Calculated properties

PBEsol on HSE06 bands + SOC run on 2H-MoTe2 in P63/mmc, electrons finished: maximum phonon energy = 36 meV
r2SCAN run on BaIrAl2 in Cmcm finished: maximum phonon energy = 47 meV
r2SCAN run on CaBe2Ge2-type As2LaNi2 finished: maximum phonon energy = 31 meV
r2SCAN run on orthorhombic Cu4Er3Si4 in Immm, No. 71 finished: maximum phonon energy = 50 meV
r2SCAN run on tetragonal GePrRu in P4/nmm, No. 129 finished: maximum phonon energy = 31 meV
r2SCAN run on tetragonal Pd3RuSc4 in P4/mmm, No. 123 finished: maximum phonon energy = 38 meV
PBEsol on HSE06 bands + SOC run on TeZn, free holes finished: maximum phonon energy = 26 meV
PBEsol run on Nb7As4 in C2/m finished: maximum phonon energy = 40 meV
r2SCAN run on cubic Ga12Ho4Pd in Im-3m, No. 229 finished: maximum phonon energy = 26 meV
r2SCAN run on BaSrPdAg in Amm2 finished: maximum phonon energy = 16 meV
r2SCAN run on orthorhombic BCMo2 in Cmcm, No. 63 finished: maximum phonon energy = 97 meV
r2SCAN run on orthorhombic CoSi2Y in Cmcm, No. 63 finished: maximum phonon energy = 53 meV
r2SCAN run on tetragonal PPd5Zn in P4/mmm, No. 123 finished: maximum phonon energy = 41 meV
r2SCAN run on L21 Cu2InZr finished: maximum phonon energy = 27 meV
r2SCAN run on orthorhombic Mg6SrZn6 in Immm, No. 71 finished: maximum phonon energy = 37 meV
r2SCAN run on ζ-N3Ti4 finished: maximum phonon energy = 76 meV